Simulation summary

Ge3SeTe2 (11-20) (#156), 10.2 Å film by hybrid DFT (HSE06) -> CBM depth below vacuum 4.03 eV
ThIrBi (110) (#216), 4.8 Å film by HISS -> CBM depth below vacuum 2.90 eV
Ge2Si (10-10) (#164), 6.8 Å film, hydrogen-capped by DFT (r2SCAN) -> CBM depth below vacuum 3.18 eV
Pb2SeTe (11-20) (#160), 6.5 Å film by hybrid DFT (HSE06) -> CBM depth below vacuum 3.41 eV
AgBi2O3F (P21/m), (010) surface, 8.9 Å film by DFT (r2SCAN) -> CBM depth below vacuum 2.97 eV
Ag2Cr2SiS6 (010) (#12), 15.4 Å film by MS1 (remark: not the ground state) -> CBM depth below vacuum 4.19 eV
BaZnGe, (11-20) film, about 9 Å thick, with Ca for the outermost Ba by DFT (r2SCAN) -> CBM depth below vacuum 3.78 eV
LaCN2F (100) (#63), 7.7 Å film by DFT (r2SCAN) -> CBM depth below vacuum 1.71 eV
InGaPSb (11-20) (#156), 4.2 Å film by DFT (LDA) -> CBM depth below vacuum 4.07 eV
SrAg2Te2 (110) (#15), 9.7 Å film by optPBE-vdW -> CBM depth below vacuum 3.66 eV
scheelite lithium lutetium fluoride (101), 9.2 Å film by hybrid DFT (HSE06) -> CBM depth below vacuum 1.32 eV
hexagonal cadmium telluride (10-10), 7.9 Å film by r²SCAN+rVV10 -> CBM depth below vacuum 3.80 eV; vs measured: CdTe (F-43m): electron affinity = 4.28 eV (p-type)